DFT results

| Crystal | Space group | Case | Method | Remark | Result |
|---|---|---|---|---|---|
| the reaction Cu(dmap)2* → Cu(CH3N(CH3)CH2CH(CH2)O)(dmap)* + H* on Al-terminated θ-CuAl2(001) precovered with 1.6 dmap per nm² | - | 1.83 nm² cell, dmap: 1-dimethylamino-2-propoxide | harmonic transition-state theory on optB88-vdW//rev-vdW-DF2 | the same calculation in rev-vdW-DF2 missed its lab check on clean surfaces' barriers; the layer rearranges into a higher form than its reference, and a lower one may exist; the surface itself rearranges; may be too fast, as any rise to the separated fragments isn't counted | log10 kf(200 °C) in s⁻¹ -7.1; log10 kf(300 °C) in s⁻¹ -3.6; log10 kf(400 °C) in s⁻¹ -1.1 |
| In(CH₃)₃ + Si₂Cl₆ → In(SiCl₃)(CH₃)₂ + SiCl₃CH₃ (silylation, gas phase) | - | - | ωB97X-D3(BJ) | - | entropy of the singlet transition state for step 1 of 2 relative to the separated reactants at 298 K and 1 bar -211.6 J/(mol K); zero-point energy contribution to the transition-state enthalpy relative to the separated reactants (singlet pathway, step 1 of 2) 8.6 kJ/mol |
| amorphous In-Ga-Zn oxide (In:Ga:Zn = 2:3:1) | - | In atom (bonded to 6 O; 2.40 Å from the defect) at interstitial H (charge -1; as a hydroxyl; nearest metals Ga at 2.1 Å, Ga at 2.3 Å, In at 2.4 Å, Zn at 2.7 Å and Zn at 3.2 Å) | LAK on r2SCAN geometries | such values missed their lab check, which had only other elements; a learned potential made the glass; the structure isn't a minimum in HSE06; metals trap two of the electrons, and in HSE06 such forms are almost never as stable as charge +1 | quadrupole coupling constant C_Q of ¹¹⁵In 236 MHz |
| interstitial H near the SiO₂/4H-SiC interfaces on both polar faces (model 3) | - | 2.4 Å into the amorphous SiO2 from interface 2, the C face, (000-1), of 4H-SiC against SiO2, bonded to 1 O at charge +1, bonded to 1 O at charge -1 | HISS | one site in one model; includes a wider rearrangement of the stack; its rebonding leaves an atom further out short of a bond; involves a charge that breaks a bond of the interface's own; the H stays a proton, with its electrons on the stack's own atoms; its depth differs with its charge; the same calculation in HSE06 missed its lab check | U_eff (q = 0) 1.03 eV |
| Si-site S complexed with H in the vicinity of the Si(001)–Si₃N₄ interface | - | 3.3 Å into the Si from interface 1 | HSE06 | one site in one model; not checked against measurements | ΔE_pass (molecular H₂ reference, EF at Si midgap, negative if exothermic) -0.09 eV |
| reaction H₂O + In(NH₂)₂(NH₃)(NHIn(NH₂)₂(NH₃)) → In(OH)(NH₂)₂(NH₃) + In(NH₂)₃(NH₃) in aqueous solution | - | undissociated molecules at 1 mol/L in pure water, no explicit solvent | ωB97M-V/C-PCM//B3LYP-D4 | checked against only a few measurements | change in Gibbs energy on reaction at 25 °C -21.2 kJ/mol |
| O-adsorbed GaAs(110) (θ = 17.7 O/nm², initially adsorbate-free surface) | - | removal of one surface atom as AsO(g), 1.35 nm² cell | RPBE//r2SCAN+rVV10 | not checked against measurements; a rebuilt layer, which a real surface needn't reach; an upper bound | lowest removal energy found among the sites, with any ligands supplied by the surface 2.55 eV |
| HfB2 | P6/mmm | interstitial N, under 1 bar each of NH3 and H2, if no compound forms | RPBE on rescaled r2SCAN geometries | not checked against measurements | common logarithm of the equilibrium N-to-host atom ratio in solid solution at 100 °C -59.4; common logarithm of the equilibrium N-to-host atom ratio in solid solution at 400 °C -32.3; common logarithm of the equilibrium N-to-host atom ratio in solid solution at 800 °C -19.5 |
| wurtzite GaN | - | In-Ca pair (In(Ga)–Ca(Ga)), charge 0, spin 1/2, about C1 symmetry, nucleus: N with 4 Ga at 1.92 to 1.96 Å, 2.88 Å from the atom with the most spin | DD-PBE0 on HSE06 geometries | - | isotropic hyperfine parameter A_iso of ¹⁴N 3.42 MHz; ¹⁴N dipolar HFCC A_dip (A∥ = A_iso + 2A_dip) 3.64 MHz; ¹⁴N nuclear quadrupole coupling constant 0.27 MHz; site spin magnetisation (Voronoi-cell integration) 0.065 electrons |
| C dangling-bond defect with three C back-bonds near the SiO₂/diamond(111) interface | - | 0.7 Å into the diamond from interface 1, total charge 0, reaction: C• + H2 → C-H + H | r²SCAN | one path at one site in one model; not checked against measurements | activation barrier in the forward direction 0.55 eV; barrier height for the reverse reaction 0.45 eV; reaction energy ΔEr (EFS − EIS) 0.10 eV |
| a-InGaZnO (In:Ga:Zn = 1:3:6) | - | Ga atom (bonded to 4 O; 3.41 Å from the defect) at an O vacancy holding one H (charge -1; as H on metal; the missing O was bonded to 2 Ga and 1 Zn; nearest metals Ga at 1.7 Å, Zn at 1.9 Å, Ga at 2.5 Å, Zn at 3.2 Å and Ga at 3.3 Å) | LAK on r2SCAN geometries | such values missed their lab check; a learned potential made the glass; it may ionize in a larger cell; metals trap two of the electrons, and in HSE06 such forms are almost never as stable as charge +1 | C_Q(⁷¹Ga) 11.3 MHz |
| a-InGaZnO₄ (low density, 5.24 g/cc) | - | In atom (with a share of the trapped electrons; neighbours O at 2.10, 2.25, 2.26 and 2.30 Å; nearest metal In at 2.74 Å; 1.98 Å from the defect) at an O vacancy with one H 3.9 Å away (charge -1; as H on metal; the missing O was bonded to 2 In and 1 Ga; the metals nearest to the vacant site are In at 1.6 Å, In at 2.0 Å, In at 2.9 Å, In at 3.5 Å and Ga at 3.5 Å) | LAK ΔSCF on r2SCAN geometries | not checked against measurements; a learned potential made the glass; metals trap two of the electrons, and in HSE06 such forms are almost never as stable as charge +1; without the cell's charged background, about 0.2 eV higher per unit of positive charge | In 3d core-level shift (CLS) from the mean In binding energy in the pristine film -0.11 eV |
| O diffusion along the coincidence interface of Cu(111) with O-terminated α-quartz SiO2(0001) | - | matched at 4:1 surface cells, rotated by 0°, SiO2 strained by 2.8% and 2.8% | PBEsol | the same calculation in r2SCAN missed its lab check; an idealized interface; may depend on the cell's width | energy barrier for interstitial oxygen migration parallel to [1-21] 1.17 eV |
| alpha-cristobalite SiO₂ (101) surface carrying 4.9 × 10¹⁴ single silanols/cm² | - | band of the symmetric C-H stretch of CH3 bonded to O (2 modes per cell) at the reacting site after the step O-Hf(OMe)3* + H2S → O-Hf(OMe)2(SH)* + MeOH (earlier: Hf(OMe)4 monomer binds at O-H and loses OMe as MeOH), 1.6 nm² cell | r2SCAN+rVV10 | the product may have lower forms | mean length of the bonds involved in the stretch 1.095 Å; bond-projected interatomic force constant in Cartesian coordinates 29.3 eV/Å² |
| otherwise clean InP(001)-2×4 with mixed dimers | - | reaction C(CH3)3* → H* + CH2C(CH3)2(g) (β-hydride elimination; the group's β H atom goes to a surface P atom that is bonded to its site) at the two atoms of one dimer (In-C(CH3)3 and bare P), 2.77 nm² cell | r2SCAN+rVV10 | not checked against measurements | E_rxn to fully separated products 0.58 eV; ΔE_rxn (adsorbed products, before desorption) -0.15 eV; desorption energy of the gas-phase product 0.73 eV |
| reaction AlI* → Al* + I* on Al-terminated D023-ZrAl3(110) | - | - | rev-vdW-DF2 | this method missed its lab check | energy barrier for the surface reaction from the adsorbed initial state 0.19 eV; transition-state energy relative to the gas-phase reactant -1.84 eV |
| cubic ZnS | - | H-Ag pair (Hᵢ–Ag(Zn)), charge 0, atom: S with 3 Zn at 2.29 to 2.31 Å and 1 Ag at 2.42 Å, 2.4 Å from the defect | HSE06 ΔSCF on r2SCAN geometries | such values missed their lab check, which had only other elements | S 2p core-level shift relative to the perfect crystal -0.34 eV |
| interstitial Ti in a-SiOₓ with stoichiometry parameter x = 1.5 | - | charge +3, Fermi level at mid-gap, mean over cells' lowest sites | DD-PBE0 on r2SCAN geometries | not checked against measurements; the glass is a bond-switching model; the glass settled further in some cells | formation energy with μ_Ti set to the energy of an isolated Ti atom 1.29 eV |
| first transition state in the aqueous cleavage of the Si-O bond of Si(OH)3-OB(OH)3⁻ (a cluster model of borosilicate glass) by HF2⁻ with NH4⁺ | - | 3 further explicit waters, etchant at 1 mol/L, its parts already together, associative path; at this point: Si-F forms | B3LYP-D4/C-PCM | - | Si-O bond distance (bond to the leaving group) 1.617 Å; magnitude of the imaginary frequency ν‡ 203 cm⁻¹; forming Si–F bond distance 2.256 Å; ∠(forming bond, bond to LG) 84 ° |
| bare β-Ga₂O₃(010) | - | ordered monolayer of the thiol C8H18S (R-SH → RS* + H*, R = octyl, H* on a surface anion), 4.37 molecules per nm², 3 per cell | rev-vdW-DF2 | not checked against measurements; the uncoated surface has a lower, rebuilt form | monolayer formation energy per molecule from the uncoated substrate and the vapor (negative values favorable) -2.49 eV; areal reaction energy ΔE/A (uncoated surface and gas as reference, ΔE < 0 favorable) -10.9 eV/nm² |
| a free-standing (001) film of 6 cation layers cut from monoclinic (P21/c) ZrO2 | - | 2×1 cell, bare, doped with 1 Si for Zr per 54 Å² cell, dopants in the outermost cation layer | r2SCAN+rVV10 | not checked against measurements | average bond-vector change from doping in cation layer 1, counting from the doped side 0.41 Å; average bond-vector change from doping in cation layer 2, counting from the doped side 0.21 Å; average bond-vector change from doping in cation layer 3, counting from the doped side 0.07 Å; average bond-vector change from doping in cation layer 4, counting from the doped side 0.03 Å; average bond-vector change from doping in cation layer 5, counting from the doped side 0.02 Å; average bond-vector change from doping in cation layer 6, counting from the doped side 0.02 Å |
| 6.25 cat% Al-doped polar orthorhombic ZrO₂ (Pca21) with charge-compensating vacancies on 1.56% of the oxygen sites and dopants sequentially filling neighboring cation layers perpendicular to the c axis | - | stress-free, Zr30Al2O63 cell, single domain, axis 1 the long one and 3 along the polarization as counted from fluorite | HSE06 | not checked against measurements | piezoelectric coefficient e33 -1.44 C m⁻²; piezoelectric coefficient e31 -2.40 C m⁻²; piezoelectric coefficient e32 -1.71 C m⁻²; piezoelectric coefficient e15 -0.38 C m⁻²; piezoelectric coefficient e24 0.58 C m⁻² |
| the reaction SiCl4* → SiCl3* + Cl* on Si-terminated Mo3Si(110) precovered with 8.9 C per nm² | - | 1.35 nm² cell | rev-vdW-DF2 | the surface itself rearranges; may include a further rebuilding of the surface; a lower path may have been missed | transition-state Si–Cl bond length for the bond being broken 2.13 Å; imaginary frequency of the transition state (magnitude, rigid slab) 100 cm⁻¹; Bader charge on the adsorbate in the transition state (net) -0.20 e; ZPVE correction to the forward barrier height -0.02 eV |
| a-InGaZnO (In:Ga:Zn = 1:1:2) | - | O atom (bonded to 1 In, 1 Ga and 1 Zn; 3.98 Å from the defect) at an O vacancy holding one H (charge -1; as H on metal; the missing O was bonded to 1 In, 1 Ga and 2 Zn; nearest metals In at 1.7 Å, Zn at 2.1 Å, Zn at 2.2 Å, Ga at 2.6 Å and Ga at 3.5 Å) | LAK on r2SCAN geometries | such values missed their lab check; a learned potential made the glass; metals trap two of the electrons, and in HSE06 such forms are almost never as stable as charge +1 | oxygen-17 quadrupolar coupling C_Q 5.33 MHz |